Computed values

Compound  Case  Theory  Remark  Average defect-induced change in the initial-state O 1s binding energy of the same atoms [eV]
amorphous InGaO_x (In/Ga = 1/5)  12 non-hydroxyl O atoms (those within 4 Å of the defect) at interstitial H (charge -1; as a hydroxyl; nearest metals Ga at 2.6 Å, Ga at 2.7 Å, Ga at 2.8 Å, Ga at 2.9 Å and Ga at 3.0 Å)  r²SCAN  not checked against measurements; a learned potential made the glass; metals trap two of the electrons, and in HSE06 such forms are almost never as stable as charge +1; includes a lasting rearrangement of the glass; without the cell's charged background, about 0.2 eV higher per unit of positive charge  0.00
amorphous InZnO_x (In/Zn = 5/1)  13 O atoms (those within 4 Å of the defect) at an O vacancy holding one H (charge +1; as H on metal; the missing O was bonded to 2 In and 2 Zn; nearest metals Zn at 1.9 Å, In at 2.2 Å, In at 2.3 Å, Zn at 2.7 Å and In at 3.8 Å)  r²SCAN  not checked against measurements; a learned potential made the glass; without the cell's charged background, about 0.2 eV higher per unit of positive charge  0.13
amorphous InGaO_x (In/Ga = 2/1)  11 O atoms (those within 4 Å of the defect) at an O vacancy (charge +2; the missing O was bonded to 2 In and 1 Ga; nearest metals Ga at 2.1 Å, In at 2.3 Å, In at 2.4 Å, In at 3.4 Å and In at 3.6 Å)  r²SCAN  not checked against measurements; a learned potential made the glass; without the cell's charged background, about 0.2 eV higher per unit of positive charge  0.15
amorphous GaZnO_x (Ga/Zn = 1/2)  18 O atoms (those within 4 Å of the defect) at an O vacancy with one H 3.8 Å away (charge -1; as H on metal; the missing O was bonded to 2 Ga and 1 Zn; the metals nearest to the vacant site are Zn at 1.7 Å, Ga at 1.8 Å, Zn at 2.1 Å, Zn at 2.4 Å and Zn at 2.8 Å)  r²SCAN  not checked against measurements; a learned potential made the glass; metals trap two of the electrons, and in HSE06 such forms are almost never as stable as charge +1; without the cell's charged background, about 0.2 eV higher per unit of positive charge  -0.06
amorphous In-Zn oxide (In:Zn = 1:5)  9 O atoms (those within 4 Å of the defect) at an O vacancy holding one H (charge -1; as H on metal; the missing O was bonded to 4 Zn; nearest metals Zn at 1.9 Å, Zn at 1.9 Å, Zn at 2.0 Å, Zn at 2.5 Å and In at 3.0 Å)  r²SCAN  not checked against measurements; a learned potential made the glass; it may ionize in a larger cell; metals trap two of the electrons, and in HSE06 such forms are almost never as stable as charge +1; without the cell's charged background, about 0.2 eV higher per unit of positive charge  -0.03
amorphous In-Ga-Zn oxide (In:Ga:Zn = 3:1:1)  10 non-hydroxyl O atoms (those within 4 Å of the defect) at interstitial H (charge -1; as a hydroxyl; nearest metals Ga at 2.5 Å, In at 2.6 Å, In at 2.7 Å, Zn at 2.8 Å and In at 2.8 Å)  r²SCAN  not checked against measurements; a learned potential made the glass; it may ionize in a larger cell; metals trap two of the electrons, and in HSE06 such forms are almost never as stable as charge +1; without the cell's charged background, about 0.2 eV higher per unit of positive charge  -0.10
non-crystalline In–Ga–Zn oxide with [In]:[Ga]:[Zn] = 2:1:2  15 O atoms (those within 4 Å of the defect) at an O vacancy holding one H (charge -1; as H on metal; the missing O was bonded to 2 In and 1 Ga; nearest metals Ga at 1.6 Å, In at 1.6 Å, In at 2.8 Å, Ga at 3.2 Å and Zn at 3.5 Å)  r²SCAN  not checked against measurements; a learned potential made the glass; it may ionize in a larger cell; metals trap two of the electrons, and in HSE06 such forms are almost never as stable as charge +1; without the cell's charged background, about 0.2 eV higher per unit of positive charge  0.06